- bare α-Al2O3(0001), surface Al atom (bonded to 3 O; level with the surface's top heavy atom; one of 7 alike): r2SCAN on r2SCAN+rVV10 geometries Al Bader charge (ground state) 2.45 e, Bader charge of Al with the core hole (hole charge included) 2.88 e
- amorphous W39Si23N38 with one added Al atom, starting positions at the largest voids, after relaxation, mean over sites: r2SCAN (remark: a learned potential made the glass) Bader charge of Al at the transition state of the easiest hop 2.24 e, VB(Al) at the TS of the lowest-Ea hop 5.3 Å³, magnetic moment of Al at the saddle point of the jump with the lowest migration barrier 0.0 Bohr magnetons, nearest-neighbor distance of Al at the saddle point of the lowest-barrier hop 1.85 Å
- bare a-InGaZnO4, Al atom (bonded to 3 C, and to O of the surface) of intact adsorbed AlEt3, at a coverage of 0.86/nm²: r2SCAN on r2SCAN+rVV10 geometries (remark: one small patch, and a learned potential made the glass; at best metastable, as a reacted form is lower) Al Bader charge (ground state) 2.31 e, Bader charge of Al with the core hole (hole charge included) 2.36 e, core-hole-induced increase in the adsorbate's Bader electron count (overestimates CT) 0.24
- VN [P-6m2], Al at the N position (Al_N): r2SCAN (remark: a structure wasn't relaxed in its final electronic state) q_Bader(Al) 1.43 e, μ(Al) 0.0 Bohr magnetons, trace of the relaxation volume tensor 12.7 Å³, closest Al-V contact 2.22 Å, closest Al-N contact 2.63 Å
- bare RuAl(110), surface Al atom (bonded to 6 Ru and 2 Al, and to F of the adsorbate; level with the adsorbate-free surface's top heavy atom; one of 2 alike) beside reacted CF3 (split into CF (on Ru) and 2 × F (on Al and Ru)), coverage 1.00 per nm²: r2SCAN on r2SCAN+rVV10 geometries (remark: other products may be lower) Al Bader charge (ground state) 2.04 e, Bader charge of Al with the core hole (hole charge included) 0.89 e
- amorphous SiO2 with 4.1 OH per nm², Al atom (in C4H10AlO; bonded to O and C, and to O of the surface) of reacted AlMe2(OiPr) (split into C4H10AlO (on O) and CH3 (on Si)), coverage 0.69 per nm²: r2SCAN on r2SCAN+rVV10 geometries (remark: one small patch, and a learned potential made the glass; the surface is metastable, as it has a lower form; other products may be lower) Al Bader charge (ground state) 2.39 e, Bader charge of Al with the core hole (hole charge included) 2.63 e, core-hole-induced increase in the adsorbate's Bader electron count (overestimates CT) 0.22
- amorphous W2N with one added Al atom, starting positions at the largest voids, after relaxation, mean over sites: r2SCAN (remark: a learned potential made the glass) electrons lost by Al at its resting site (Bader analysis) 2.10 e, atomic volume of Al at its relaxed site from Bader analysis 5.4 Å³, magnetic moment of Al at rest (not at a saddle point) 0.0 Bohr magnetons, separation of the aluminum atom from its closest neighbor in the relaxed state 1.92 Å
- single Al atom on freestanding 1T-TiS2 monolayer with one S vacancy in the top S layer, adatom binding site reached from the lower side: r2SCAN+rVV10 QTAIM charge of Al 1.72 e, shortest aluminum–sulfur distance 2.27 Å